DFT results

wurtzite BeO (P63mc), interstitial Li, charge +1 | HSE06 | lithium–beryllium separation for the 4th to 6th closest neighbouring beryllium atoms: 2.17 Å | radial spring constant between lithium and the 4th to 6th closest beryllium atoms: 3.4 eV/Å²